We ran r²SCAN+rVV10//rev-vdW-DF2 on F/Ir(100) adlayer system with atomic F (1.19 nm² cell) and found that its mean formation energy per adsorbate (15.9 per nm², against F2(g)) is -2.51 eV, its mean formation energy per adsorbate (18.5 per nm², against F2(g)) is -2.27 eV and its mean formation energy per adsorbate (21.0 per nm², against F2(g)) is -1.97 eV. When an adlayer of EtCp on Al-terminated Ni2Al3(10-11) (1.21 nm² cell) is calculated with RPBE//rev-vdW-DF2 (remark: not checked against measurements), the mean formation energy per adsorbate (0.8 per nm², against CH4(g) and H2(g)) is 7.31 eV, the mean formation energy per adsorbate (1.7 per nm², against CH4(g) and H2(g)) is 7.59 eV, the mean formation energy per adsorbate (2.5 per nm², against CH4(g) and H2(g)) is 7.82 eV, the mean formation energy per adsorbate (3.3 per nm², against CH4(g) and H2(g)) is 8.05 eV and the mean formation energy per adsorbate (4.1 per nm², against CH4(g) and H2(g)) is 8.27 eV. We ran rev-vdW-DF2 on an adlayer of Cp on Al/Cu-terminated θ-CuAl2(101) (1.88 nm² cell) (remark: not checked against measurements) and found that its mean formation energy per adsorbate (0.5 per nm², against CH4(g) and H2(g)) is 5.18 eV, its mean formation energy per adsorbate (1.1 per nm², against CH4(g) and H2(g)) is 5.21 eV, its mean formation energy per adsorbate (1.6 per nm², against CH4(g) and H2(g)) is 5.22 eV, its mean formation energy per adsorbate (2.1 per nm², against CH4(g) and H2(g)) is 5.24 eV, its mean formation energy per adsorbate (3.2 per nm², against CH4(g) and H2(g)) is 5.43 eV and its mean formation energy per adsorbate (4.3 per nm², against CH4(g) and H2(g)) is 5.58 eV.